DFT results

DFT-r2SCAN predicts that an O atom (bonded to 1 In, 1 Ga and 2 Zn; 3.32 Å from the defect) at an O vacancy (charge +2; the missing O was bonded to 1 In, 1 Ga and 1 Zn; nearest metals Zn at 2.0 Å, Ga at 2.5 Å, In at 2.5 Å, Zn at 3.2 Å and Ga at 3.6 Å) in amorphous InGaZnO_x (In/Ga/Zn molar ratio 4/2/3) (remark: such values missed their lab check; a learned potential made the glass) has a quadrupole coupling C_Q of ¹⁷O of 3.50 MHz and a field-gradient asymmetry η of 0.59.

HSE06 (relaxed in HSE06) gives substitutional N on the O site in amorphous In-Zn-O (In:Zn = 1:5) (O site, d(O–Zn) = 2.00, 2.11 Å and d(O–In) = 2.15, 2.21 Å in the pristine structure) (remark: a learned potential made the glass; not checked against measurements, and a related check on crystals missed; one site in one model) an effective correlation energy U of -0.25 eV.

HISS gives O-deficient site (V_O) with 2 Cl added, close to the a-Al2O3/a-InGaZnO4 interface (within non-crystalline Al2O3, 0.6 Å from interface no. 1) (remark: one site in one model; a lower structure may be missing; not checked against measurements) a passivation reaction energy (negative if exothermic) exchanging atoms with Cl2 molecules (Fermi level at mid-gap of amorphous InGaZnO4) of 1.36 eV and a passivation reaction energy (negative if exothermic) from 2 HCl, releasing H2 (Fermi level at mid-gap of amorphous InGaZnO4) of 3.40 eV.

rev-vdW-DF2 gives a single Au adatom on TiN(111), with a full layer of O in the places of the next N (remark: the same calculation in r2SCAN+rVV10 missed its lab check on barriers; the adatom is metastable, as it's lower once it enters or rearranges the surface; an idealized termination) a hopping diffusion barrier in the easiest direction of 0.134 eV.

r2SCAN + T-matrix and Boltzmann transport predicts that a vacancy on As's site in cubic BAs (F-43m) (charge +1, no free-carrier scattering) (remark: this method missed its lab check on dopants that give free carriers; a lower structure may have been missed; this charge state may not be the stable one) has a threshold defect concentration (lowering the lattice thermal conductivity at 300 K by 10%) of 2.7e+17 cm⁻³ and a threshold defect concentration (lowering the lattice thermal conductivity at 300 K by 50%) of 2.8e+18 cm⁻³.

DFT-HSE06 predicts that ordinary oxygen site in the vicinity of the interface of amorphous SiO2 on amorphous InGaZnO4, model #2 (5.7 Å into the amorphous SiO2 from interface 2, total charge +1, reaction: O-H → H on another O, sought towards the channel's middle) (remark: one path at one site in one model; not checked against measurements) has a forward barrier of 0.17 eV, a reverse barrier of 0.31 eV and a reaction energy (final less initial state) of -0.14 eV.

HSE06+D3(BJ) predicts that interstitial H near the interface of h-BN on monolayer MoS2 (0.5 Å into the h-BN from interface 1, bonded to 1 N at charge +1, bonded to 1 S at charge -1) (remark: one site in one model; includes a wider rearrangement of the stack; not converged with the cell's size; this method missed its lab check) has a transition level above valence band of monolayer MoS2 (+1/-1) of 2.07 eV, a transition level below conduction band of monolayer MoS2 (+1/-1) of 0.05 eV, a transition level above valence band of h-BN (+1/-1) of 2.48 eV and a transition level below conduction band of h-BN (+1/-1) of 3.05 eV.

rev-vdW-DF2 gives Ag substituting for one Mo atom at a depth of 1.1 Å in Si-terminated tetragonal MoSi2(112) (remark: metastable, as a structure with a displaced host atom lies lower) a height of Ag above the clean surface's top atoms of -1.13 Å, a displacement of Ag from the lattice site of 0.07 Å, a distance from Ag to the nearest Si of 2.65 Å, a distance from Ag to the nearest Mo of 3.19 Å, a Bader charge of Ag of -0.35 e and a largest displacement of a host atom of 0.44 Å.